Simulation summary

r2SCAN predicts that YSc$_2$ (C2/m, #12) has a K$_0$ of 49 GPa.

r2SCAN predicts that CsTlZnF$_4$ (P2$_1$/m, #11) has an electric field gradient V$_{zz}$ at Cs of -3.58 ×10²¹ V/m², a (V$_{xx}$ − V$_{yy}$)/V$_{zz}$ at the Cs site of 0.35, a Cs quadrupolar coupling constant C$_Q$ (absolute value) of 0.297 MHz, a highest-frequency Cs NQR line of 0.063 MHz, an electric field gradient V$_{zz}$ at Tl of 7.62 ×10²¹ V/m² and a (V$_{xx}$ − V$_{yy}$)/V$_{zz}$ at the Tl site of 0.92.

r2SCAN gives YTiGe (P4/nmm, #129) an interband ε$_2$ at 3 eV of 12 and an interband ε$_2$ at 5 eV of 8.2.

r2SCAN gives ScNiZn2 (Cmcm) a K$_0$ of 109 GPa.

r2SCAN predicts that Zr$_6$ZnO (P$\bar{1}$, #2) has an optical reflectivity R at 450 nm of 55 %, an optical reflectivity R at 550 nm of 55 %, an optical reflectivity R at 633 nm of 57 % and an optical reflectivity R at 650 nm of 57 %.

r2SCAN+rVV10 shifted to the HSE06 gap gives stannite-type Cu$_2$MnGeTe$_4$ a refractive index perpendicular to the c axis at 589 nm of 3.06 and a n$_c$(589 nm) of 3.13.

r2SCAN gives CoAuS$_2$ (P6$_3$/mmc, #194) a band gap pressure coefficient of -11.4 meV/GPa, a theoretical band gap volume deformation potential of 1.25 eV, a theoretical logarithmic volume derivative of the minimum direct bandgap of 0.32 eV and a B of 109 GPa.

r2SCAN gives LaRhIr2 (R-3m) a volume per atom of 18.4 Å³ per atom.

r2SCAN + spin-orbit coupling gives C$_6$H$_4$BCl$_3$N$_2$Se (C2/m, #12) a valence-band spin-splitting energy of 0.00 meV, an α (VB spin splitting) of 0.00 eV Å, a conduction-electron spin splitting of 0.00 meV and a conduction band spin splitting parameter α$_c$ of 0.00 eV Å.

r2SCAN gives Ti$_2$TaIn (P4/mmm, #123) an interband ε$_2$ at 3 eV of 14 and an interband ε$_2$ at 5 eV of 12.

r2SCAN+rVV10 predicts that C$_2$H$_7$N$_9$O$_3$ (P$\bar{1}$, #2) has an average net Bader charge per C atom of 1.10 e, an average net Bader charge per H atom of 0.58 e, an average net Bader charge per O atom of -0.88 e and an average net Bader charge per N atom of -0.40 e.

r2SCAN+rVV10 predicts that PbC$_{10}$N$_2$H$_8$Br$_2$ (C2/m, #12) has an effective hole mass for density of states calculations of 4.9 m_e, an effective valence band density of states (300 K) of 2.7e+20 per cm³ and a valence-band separation E$_{v1}$ − E$_{v2}$ of 0.92 eV.